Calculated properties

With PBE0-D3(BJ)//ωB97X-D3(BJ), we obtain for the SiH3 + I⁻ channel of DEA to gaseous SiH3I (remark: not checked against measurements) a thermochemical threshold at 0 K of 0.14 eV. Calculations on the gas-phase dissociative electron attachment e⁻ + i-C3F7I → CF3CFICF2 + F⁻ (parent molecule: heptafluoro-2-iodopropane) with r²SCAN-D4//ωB97X-D3(BJ) (remark: not checked against measurements) yield a thermochemical threshold at 0 K of 1.68 eV. With ωB97M-V//ωB97X-D3(BJ), we obtain for the gas-phase reaction e + CHFBrI → CHBrI + F⁺ + 2e a thermochemical threshold at 0 K of 21.99 eV. With r²SCAN-D4//ωB97X-D3(BJ), we obtain for the gas-phase dissociative electron attachment e⁻ + Al(SiMe3)Cl2 → AlCl2⁻ + SiMe3 (remark: not checked against measurements) a thermochemical threshold at 0 K of 0.75 eV. With ωB97M-V//ωB97X-D3(BJ), we obtain for the gas-phase ion-pair formation e⁻ + Rh(C5Me5)(CO) → Rh(CO)⁻ + C5Me5⁺ + e⁻ (remark: not checked against measurements; far from the other functionals; a ground state's spin is unsure) a thermochemical threshold at 0 K of 8.76 eV. Calculations on the SiI2 + Cl⁻ channel of DEA to gaseous SiClI2 with CCSD(T)//ωB97X-D3(BJ) (remark: not checked against measurements) yield a thermochemical threshold at 0 K of -0.64 eV. Calculations on the gas-phase dissociative ionization e⁻ + Et2S → CH3CHSCH2CH3⁺ + H + 2 e⁻ (parent molecule: diethyl sulfide) with r²SCAN-D4//ωB97X-D3(BJ) (remark: not checked against measurements) yield a thermochemical threshold at 0 K of 10.05 eV. Calculations on dissociative ionization of gaseous Ru(CO)4(N2) by electron impact to give Ru(CO)4 + N2⁺ + 2 e⁻ with PBE0-D3(BJ)//ωB97X-D3(BJ) (remark: not checked against measurements) yield a thermochemical threshold at 0 K of 16.10 eV.